DFT results

Zr3CN [R3c], +2.4% biaxial strain in the (0001) plane / DFT (PBE) / near-Fermi-level density of states (DOS, window half-width ≈ 0.2 eV) 0.805 states/eV per atom / E_strained − E_unstrained 19.80 meV/atom / mean in-plane normal stress in the tension-positive convention 8.488 GPa
Ca2FeO3Cl, sheet, under an in-plane biaxial strain of -1% / r2SCAN meta-GGA / near-Fermi-level density of states (DOS, window half-width ≈ 0.2 eV) 0.131 states/eV per atom / spin polarisation of the electronic states near the Fermi level -49.90 % / maximum local spin moment 3.887 μ_B
NaCuSe [P4/nmm], uniaxial strain ∥ [110]: +2%, transverse dimensions constant / DFT (PBEsol) (remark: without LO-TO splitting) / maximum zone-center phonon frequency (no LO-TO splitting) 187 cm-1
Y2ScAlN4 [R-3m] / DFT-LDA (remark: doubtful: the gap is so narrow that the bands may be crossed or inverted) / calculated energy band gap 0.09 eV
ScVMo2 [P2/m], (010)-plane biaxial strain: +3% / DFT (PBEsol) / V/N 16.0 Å3/atom
CoAg3 [Pmm2], +3% uniaxial strain along [100] / PW91 (remark: doubtful) / mean Fermi velocity ⟨vF⟩ 2.498 10⁵ m/s
FeNi3B4 [Cm] / SevenNet-0 (machine-learned potential) / V/N 8.1 Å3/atom
TiBi2S6 [Fdd2], -0.75% biaxial strain in the (001) plane / DFT-LDA / E_strained − E_unstrained 0.371 meV/atom / mean in-plane normal stress in the tension-positive convention -0.255 GPa
Ga2AsSb [P3m1] / AM05 / V/N 26.2 Å3/atom
HfTi2VO8 [P2] / DFT (PBE) / total magnetic moment per atom 0.08 μ_B/atom
Cd3Br4Cl2 [P-1], -3.6% (100) biaxial strain, out-of-plane dimension fixed / PBE0@PBE / calculated minimum direct energy gap 5.098 eV
BeZnS2 [P3m1], +3% biaxial strain in the (0001) plane / DFT (PBE) (remark: without LO-TO splitting) / maximum zone-center phonon frequency (no LO-TO splitting) 543 cm-1